Simulation summary

rubidium manganese arsenide RbMnAs [P4/nmm] by r2SCAN+rVV10 -> specific isochoric heat capacity cv at T = 298 K 0.335 J/g·K
Ba1 O8 S2 Zn1 [P3̄] by r²SCAN -> specific isochoric heat capacity cv at T = 298 K 0.506 J/g·K
lanthanum magnesium gold phosphide LaMgAuP₂ [P3m1] by r²SCAN -> specific isochoric heat capacity cv at T = 298 K 0.274 J/g·K
gallium chromium hafnium selenide GaCr₃HfSe₈ [R3m] by r²SCAN -> specific isochoric heat capacity cv at T = 298 K 0.294 J/g·K
MgPdO3 [R3c] by r²SCAN -> specific isochoric heat capacity cv at T = 298 K 0.503 J/g·K
As1 Ge1 In1 S1 [P3m1] by r2SCAN+rVV10 -> specific isochoric heat capacity cv at T = 298 K 0.314 J/g·K
cesium gold oxide CsAuO [I4/mmm] by r2SCAN+rVV10 -> specific isochoric heat capacity cv at T = 298 K 0.193 J/g·K
Ba1 Mn3 O12 P3 [Imma] by r2SCAN+U -> specific isochoric heat capacity cv at T = 298 K 0.553 J/g·K